{"formula": "Xe + Xe system (two neutral atoms in free space)", "case": "lowest state found, φ defined by V(r) = (Z_1Z_2e²/4πε_0r)φ(r)", "xc": "scalar-relativistic r2SCAN", "remark": "this method missed its lab check on noble gases' repulsion below 80 eV", "Coulomb screening factor for atoms 1.4 Å apart": 0.00311, "Coulomb screening factor for atoms 1.5 Å apart": 0.00247, "Coulomb screening factor for atoms 1.6 Å apart": 0.00198, "Coulomb screening factor for atoms 1.8 Å apart": 0.00129, "Coulomb screening factor for atoms 2 Å apart": 0.000838, "Coulomb screening factor for atoms 2.2 Å apart": 0.000535}
{"formula": "an isolated pair of neutral Sn and Re atoms", "case": "lowest electronic state found, the interaction energy over the bare nuclei's repulsion", "xc": "scalar-relativistic r2SCAN", "remark": "not checked against measurements; lacks spin-orbit coupling, which matters here", "Coulomb screening factor for atoms 1.8 Å apart": 0.000256, "Coulomb screening factor for atoms 2 Å apart": 3.63e-05, "Coulomb screening factor for atoms 2.2 Å apart": -7.18e-05, "Coulomb screening factor for atoms 2.4 Å apart": -0.000117}
{"formula": "an isolated pair of neutral H and Nb atoms", "case": "lowest electronic state found, the interaction energy over the bare nuclei's repulsion", "xc": "scalar-relativistic r2SCAN", "remark": "not checked against measurements", "Coulomb screening factor for atoms 0.05 Å apart": 0.663, "Coulomb screening factor for atoms 0.07 Å apart": 0.582, "Coulomb screening factor for atoms 0.1 Å apart": 0.487, "Coulomb screening factor for atoms 0.125 Å apart": 0.423, "Coulomb screening factor for atoms 0.15 Å apart": 0.368, "Coulomb screening factor for atoms 0.2 Å apart": 0.285}
{"formula": "an isolated pair of neutral K and Br atoms", "case": "lowest electronic state found, the interaction energy over the bare nuclei's repulsion", "xc": "scalar-relativistic r2SCAN", "remark": "not checked against measurements", "Coulomb screening factor for atoms 0.5 Å apart": 0.0651, "Coulomb screening factor for atoms 0.6 Å apart": 0.0441, "Coulomb screening factor for atoms 0.7 Å apart": 0.0318, "Coulomb screening factor for atoms 0.8 Å apart": 0.0238, "Coulomb screening factor for atoms 0.9 Å apart": 0.0179, "Coulomb screening factor for atoms 1 Å apart": 0.0134}
{"formula": "isolated neutral Te–Hf diatomic system", "case": "lowest state found, φ defined by V(r) = (Z_1Z_2e²/4πε_0r)φ(r)", "xc": "scalar-relativistic r2SCAN", "remark": "not checked against measurements", "Coulomb screening factor for atoms 0.9 Å apart": 0.00751, "Coulomb screening factor for atoms 1 Å apart": 0.00535}
{"formula": "an isolated pair of neutral Te and Pb atoms", "case": "lowest electronic state found, the interaction energy over the bare nuclei's repulsion", "xc": "scalar-relativistic r2SCAN", "remark": "not checked against measurements", "Coulomb screening factor for atoms 0.9 Å apart": 0.00865, "Coulomb screening factor for atoms 1 Å apart": 0.00610, "Coulomb screening factor for atoms 1.1 Å apart": 0.00429}
{"formula": "isolated neutral B–Sr diatomic system", "case": "lowest state found, φ defined by V(r) = (Z_1Z_2e²/4πε_0r)φ(r)", "xc": "scalar-relativistic r2SCAN", "remark": "not checked against measurements", "Coulomb screening factor for atoms 0.125 Å apart": 0.410, "Coulomb screening factor for atoms 0.15 Å apart": 0.355, "Coulomb screening factor for atoms 0.2 Å apart": 0.274, "Coulomb screening factor for atoms 0.25 Å apart": 0.221, "Coulomb screening factor for atoms 0.3 Å apart": 0.182, "Coulomb screening factor for atoms 0.35 Å apart": 0.149}
{"formula": "isolated neutral Sc–I diatomic system", "case": "lowest state found, φ defined by V(r) = (Z_1Z_2e²/4πε_0r)φ(r)", "xc": "scalar-relativistic r2SCAN", "remark": "not checked against measurements", "Coulomb screening factor for atoms 0.25 Å apart": 0.176, "Coulomb screening factor for atoms 0.3 Å apart": 0.137, "Coulomb screening factor for atoms 0.35 Å apart": 0.108, "Coulomb screening factor for atoms 0.4 Å apart": 0.0866, "Coulomb screening factor for atoms 0.45 Å apart": 0.0709, "Coulomb screening factor for atoms 0.5 Å apart": 0.0588}
{"formula": "an isolated pair of neutral Y and I atoms", "case": "lowest electronic state found, the interaction energy over the bare nuclei's repulsion", "xc": "scalar-relativistic r2SCAN", "remark": "not checked against measurements", "Coulomb screening factor for atoms 1.4 Å apart": 0.00285, "Coulomb screening factor for atoms 1.5 Å apart": 0.00214, "Coulomb screening factor for atoms 1.6 Å apart": 0.00157, "Coulomb screening factor for atoms 1.8 Å apart": 0.000746, "Coulomb screening factor for atoms 2 Å apart": 0.000241, "Coulomb screening factor for atoms 2.2 Å apart": -5.73e-05}
{"formula": "an isolated pair of neutral Rh and Ag atoms", "case": "lowest electronic state found, the interaction energy over the bare nuclei's repulsion", "xc": "scalar-relativistic r2SCAN", "remark": "not checked against measurements", "Coulomb screening factor for atoms 2.4 Å apart": -0.000135}
{"formula": "an isolated pair of neutral Co and Br atoms", "case": "lowest electronic state found, the interaction energy over the bare nuclei's repulsion", "xc": "scalar-relativistic r2SCAN", "remark": "not checked against measurements", "Coulomb screening factor for atoms 0.25 Å apart": 0.179, "Coulomb screening factor for atoms 0.3 Å apart": 0.141, "Coulomb screening factor for atoms 0.35 Å apart": 0.110, "Coulomb screening factor for atoms 0.4 Å apart": 0.0857, "Coulomb screening factor for atoms 0.45 Å apart": 0.0682, "Coulomb screening factor for atoms 0.5 Å apart": 0.0555}
{"formula": "an isolated pair of neutral Mg and Ir atoms", "case": "lowest electronic state found, the interaction energy over the bare nuclei's repulsion", "xc": "scalar-relativistic r2SCAN", "remark": "not checked against measurements", "Coulomb screening factor for atoms 0.6 Å apart": 0.0335, "Coulomb screening factor for atoms 0.7 Å apart": 0.0230, "Coulomb screening factor for atoms 0.8 Å apart": 0.0162}